Within transition-state theory with Eckart tunneling on r2SCAN-D4//ωB97X-D3(BJ), the protonolysis reaction MoO(OH)₃Cl(g) + H₂O(g) → MoO(OH)₄(g) + HCl(g) (remark: the same calculation in ωB97M-V missed its lab check on rates) is found to have a base-10 logarithm of the limiting high-pressure rate constant k∞ in cm³ molecule⁻¹ s⁻¹ at 100 °C of -14.1, a base-10 logarithm of the limiting high-pressure rate constant k∞ in cm³ molecule⁻¹ s⁻¹ at 200 °C of -13.6, a base-10 logarithm of the limiting high-pressure rate constant k∞ in cm³ molecule⁻¹ s⁻¹ at 300 °C of -13.5 and a base-10 logarithm of the limiting high-pressure rate constant k∞ in cm³ molecule⁻¹ s⁻¹ at 400 °C of -13.5. Within DFT-r2SCAN, Sc on C's site in 4H-SiC (P63mc) (4H polytype, hexagonal (h) C site, charge +3, 2 unpaired electrons, Sc relaxed off the site, like an interstitial beside a vacancy) is found to have an on-site force constant of Sc along the softest direction of 15.8 eV/Å², an on-site IFC of Sc (intermediate axis) of 25.0 eV/Å² and an on-site force constant of Sc along the stiffest direction of 28.0 eV/Å².